First-principles data

Q: What does r2SCAN+U give for the Ni12La18O41(010) surface (Cm)?
A: The adsorption energy of CO on a metal or metalloid ion is -0.30 eV.

Task: estimate the r2SCAN+rVV10 result for Hf3Na2Te6 (C2/m).
Answer: formation energy -1.0 eV/atom

Q: What does DFT (r2SCAN) give for GaPd4La2Ge3 (P4mm)?
A: The density is 8.42 g/cm³, the energy above competing phases is 21 meV/atom, the cohesive energy is 4.75 eV/atom and the states at Fermi level is 0.66 per eV per atom.

Task: estimate the r2SCAN+rVV10, for its lowest face result for Y2PbO2 (I4/mmm).
Answer: surface energy 0.95 J/m² and work function 3.42 eV

Q: What does RPBE give for Ni5Y2Si3 (Ibam) (compare: elements)?
A: The band gap in RPBE is 0.00 eV.

Q: What does DFT (r2SCAN) give for cubic La2O3 (Ia-3)?
A: The theoretical least direct gap is 4.05 eV.
In experiments on La2O3 (C-form, Ia-3), the optical gap is 5.6 eV (film, onset of strong absorption, UV absorption edge).

Task: estimate the hybrid DFT (HSE06) result for MgFe3Cr8O16 (P-4m2).
Answer: volume 10 Å³/atom

Q: What does the study of adsorption in HSE06+D4 (starting from r2SCAN+rVV10's structures) give for the ZrGeTe3(001) surface (C2/m) (slab: large)?
A: The adsorption energy of CO by HSE06+D4 is -0.10 eV.

Q: What does r2SCAN+rVV10 give for Ca3Cd4Sn4 (Immm)?
A: The volume is 26 Å³/atom.

Q: What does the study of adsorption in BEEF-vdW (on RPBE's structures) give for the (10-10) surface of Nb3S4 (P63/m)?
A: The spread of the adsorption energy of H over BEEF-vdW's ensemble is 0.09 eV, the spread of the adsorption energy of CO over BEEF-vdW's ensemble is 0.16 eV and the spread of the adsorption energy of H less that of CO over BEEF-vdW's ensemble is 0.13 eV.

Q: What does DFT (r2SCAN) give for Ni (Fm-3m) (no spin)?
A: The density is 9.40 g/cm³, the cohesive energy is 4.51 eV/atom and the states at Fermi level is 3.418 per eV per atom.
Measurements on Ni (cubic, Fm-3m) find a density of 8.9 g/cm³ (293 K). Measurements on Ni (fcc, Fm-3m) find a cohesive energy of 429.7 kJ/mol (heat of sublimation).

Q: What does DFT (r2SCAN) give for Cd2HgO3 (R-3m)?
A: The theoretical band gap is 0.4 eV.

Q: What does DFT (r2SCAN) give for Co3Ru (Pm-3m)?
A: The bulk modulus is 207 GPa.

Task: estimate the r2SCAN+rVV10 result for the Ga3Rb(100) surface (I-4m2).
Answer: work function 3.1 eV

Task: estimate the a calculation of effective masses (r2SCAN on HSE06's structure, without spin-orbit coupling) result for GaZn2CuSe4 (I-4).
Answer: distance from the electrons' edge to the other spin's 0.00 eV, electrons' distance to the next band at their edge 1.68 eV, holes' least distance to the next band, among the states near their edge 0.00 eV, hole mass in the lightest direction 0.80 mₑ, hole mass in the heaviest direction 0.92 mₑ and distance from the holes' edge to the other spin's 0.00 eV

Task: estimate the DFT (r2SCAN) result for the PtCaSi(100) surface (P21/c).
Answer: surface energy 0.8 J/m2

Task: estimate the r2SCAN+rVV10 result for TiNaKO3 (C2/c).
Answer: density 3.12 g/cm³, energy above competing phases -14 meV/atom and cohesive energy 5.30 eV/atom

Q: What does DFT (r2SCAN) give for the CuZr4Ge(112) surface (P4/mcc)?
A: The work function is 3.5 eV.

Task: estimate the r2SCAN+rVV10 result for the Sr4BaO5(10-110) surface (R-3m).
Answer: semilocal ionisation energy 3.94 eV and semilocal electron affinity 0.76 eV

Task: estimate the DFT (r2SCAN) result for V_O^× in Hf7SiO16 (P1).
Answer: change of the net moment by a vacancy 0.00 μB

Q: What does DFT (r2SCAN) give for TaGa3 (I4/mmm)?
A: The elongation of the equilibrium shape is 1.08, the flatness of the equilibrium shape is 1, the share of the equilibrium shape on its main form of face is 48.1 %, the mean surface energy of the equilibrium shape is 1.29 J/m², the formation energy of a 5 nm particle is -0.043 eV per atom and the sphericity of the equilibrium shape is 0.94.

Task: estimate the r2SCAN, Reuss's bound at 300 K result for stannite SnBeCu2S4.
Answer: Reuss bulk modulus at 300 K by r2SCAN 78.7 GPa

Task: estimate the vdW-DF-cx result for the TaTe3(010) surface (Cmcm).
Answer: work function 4.9 eV

Task: estimate the DFT (r2SCAN) result for Ni16Mn15Y (Fm-3m).
Answer: magnetic moment 2.3 μB/atom

Q: What does DFT (r2SCAN) give for NiMn2 (Immm)?
A: The largest atomic moment is 3.72 μB, the magnetisation is 0.00 T, the size of the spin polarisation at Fermi level is 0.00 % and the lead of parallel spins over the best other order is -138 meV per magnetic atom.

Task: estimate the r2SCAN+rVV10 result for SrNi2Sb2 (I4/mmm).
Answer: theoretical band gap 0.0 eV

Task: estimate the r2SCAN with spin-orbit coupling result for copper aluminum ditelluride (CuAlTe2) (I-42d).
Answer: split-off energy of the valence edge in r2SCAN 0.486 eV, spin splitting at the valence edge in r2SCAN 0.000 meV, linear coefficient of the valence edge's spin splitting in r2SCAN 0.12 eV Å, share of Rashba's pattern in the valence edge's spins in r2SCAN 0.00 % and share of the valence edge's spins on one axis in r2SCAN 50 %

Q: What does DFT (r2SCAN) give for AuNiZr (I4mm)?
A: The volume is 17 Å³/atom.

Q: What does r2SCAN+rVV10 give for Sn7Ba16GeS32 (P1)?
A: The volume is 29 Å³/atom.

Q: What does DFT (r2SCAN) give for Hf23GaN12 (Pmm2)?
A: The magnetic moment is 0.0 μB/atom.

Q: What does hybrid DFT (HSE06) give for Ti3HfBa4O12 (I4mm)?
A: The theoretical band gap is 3.6 eV.

Q: What does HSE06, as a correction to r2SCAN+rVV10 give for the Zn3MgTe4(110) surface (I-42m) (against: ZnTe)?
A: The ionisation energy by HSE06 is 5.83 eV and the electron affinity by HSE06 is 3.38 eV.